Calculated properties

DD-PBE0 on HSE06 geometries predicts that Y on Zr's site in HfZrO4 in Pc (polar orthorhombic phase, Hf and Zr in alternate (001) planes, charge 0, spin 1/2, about C1 symmetry, nucleus: Y with 7 O at 2.15 to 2.38 Å, part of the defect, 2.38 Å from the atom with the most spin) (remark: a lower, rearranged state exists) has a net spin within the atom's Voronoi cell of -0.002 electrons.
r2SCAN gives a defect pair of N on the O site and an O vacancy in rutile GeO2 (net charge +4, C1 with pseudo-Cs symmetry) a nitrogen–oxygen bond distance in the defect center of 1.314 angstrom and a total spin magnetic moment of 1 μ_B.
HSE06 on r2SCAN geometries predicts that an O atom (bonded to 3 Ga; 2.77 Å from the defect) at an O vacancy with one H 3.0 Å away (charge -1; as H on metal; the missing O was bonded to 3 Ga; the metals nearest to the vacant site are Ga at 1.0 Å, Ga at 1.8 Å, Ga at 2.5 Å, Ga at 3.0 Å and Ga at 3.2 Å) in non-crystalline Ga2O3 (remark: such values missed their lab check; a learned potential made the glass; metals trap two of the electrons; includes a lasting rearrangement of the glass) has a ¹⁷O quadrupole coupling C_Q (eQV_zz/h) of 4.83 MHz.
LDA gives an uncharged 180° domain wall in NbOI2-type TiOBr2 monolayer (started between two chains, two walls per 4 cells) (remark: not checked against measurements; the wall may be at a saddle, and functionals differ widely) a DW energy EDW (negative if the striped state is preferred) of 0.44 meV/Å, a wall width from the steepest gradient between rows of 3.6 angstrom and a polar displacement ratio u_max/u0 (peak between walls over uniform layer) of 1.